Task: estimate the r²SCAN+rVV10 result for hexagonal Cs$_3$AuO (cesium auride oxide) (P6$_3$/mmc, #194).
Answer: formation enthalpy -0.87 eV atom⁻¹

Task: estimate the r2SCAN meta-GGA result for trigonal TiTaS$_4$ (P$\bar{3}$m1, #164).
Answer: formation enthalpy -1.34 eV atom⁻¹

Q: What does r2SCAN meta-GGA give for cubic SmRh (Pm$\bar{3}$m, #221)?
A: The formation enthalpy is -0.77 eV atom⁻¹.

Task: estimate the r²SCAN+rVV10 result for BaHg2In6 (P4/mmm).
Answer: formation enthalpy -0.23 eV atom⁻¹

Q: What does r²SCAN+rVV10 give for CaAc2Te4 (I-42d)?
A: The formation enthalpy is -1.91 eV atom⁻¹.

Task: estimate the r²SCAN+rVV10 result for hexagonal MgWP$_2$ (P$\bar{6}$m2, #187).
Answer: formation enthalpy -0.46 eV atom⁻¹

Task: estimate the r²SCAN+rVV10 result for indium vanadate-V (no spin).
Answer: formation enthalpy -2.28 eV atom⁻¹

Task: estimate the r²SCAN+U result for tetragonal Ba$_2$MoO$_5$ (P4mm, #99).
Answer: formation enthalpy -2.68 eV atom⁻¹

Task: estimate the r2SCAN meta-GGA result for LuScW2N6 (Pc).
Answer: formation enthalpy -1.13 eV atom⁻¹

Task: estimate the r²SCAN+rVV10 result for RbSrBi (P63/mmc).
Answer: formation enthalpy -0.85 eV atom⁻¹

Q: What does r2SCAN meta-GGA give for rhombohedral MgHf$_2$S$_3$ (R3m, #160)?
A: The formation enthalpy is -1.60 eV atom⁻¹.

Q: What does r²SCAN+rVV10 give for Cs3Sn2Br9 (P63mc)?
A: The formation enthalpy is -1.39 eV atom⁻¹.

Task: estimate the r2SCAN meta-GGA result for RbKTeSe2 (Cmc21).
Answer: formation enthalpy -0.97 eV atom⁻¹

Task: estimate the r2SCAN meta-GGA result for AgCu3Ga6O9 (P21/m).
Answer: formation enthalpy -1.60 eV atom⁻¹

Q: What does r2SCAN meta-GGA give for monoclinic Na$_3$IrH$_6$ (P2$_1$/c, #14)?
A: The formation enthalpy is -0.45 eV atom⁻¹.

Q: What does r²SCAN+rVV10 give for orthorhombic ordered Hf$_{0.5}$Ti$_{0.5}$Cl$_2$ (Pmmn, #59)?
A: The formation enthalpy is -1.87 eV atom⁻¹.